HSE06 ΔSCF on r²SCAN geometries run on 4H-CSi, interstitial hydrogen paired with scandium substituting for silicon, 4H polytype, charge 0, on the Si site with 4 C at 1.88 to 1.89 Å, atom: Sc with 4 C at 2.10 to 2.16 Å, part of the defect (remark: such values missed their lab check, which had only other elements) finished: Sc 2p BE shift referenced to the scandium-on-silicon defect with charge -1 = 1.09 eV
r²SCAN ΔSCF run on monoclinic O2Zr, scandium substituting for zirconium paired with chlorine substituting for oxygen, charge +2, on the O site with 3 Zr at 2.05 to 2.16 Å, atom: Sc with 6 O at 2.00 to 2.34 Å and 1 Cl at 2.45 Å, part of the defect (remark: such values missed their lab check, which had only other elements) finished: Sc 2p BE shift referenced to the scandium-on-zirconium defect with charge -1 = 0.55 eV, initial-state contribution to the Sc 2p core-level shift relative to substitutional Sc on the Zr site in charge state -1 = 0.60 eV, core-hole screening contribution to the Sc 2p binding-energy shift with respect to substitutional Sc_Zr with charge -1 = -0.05 eV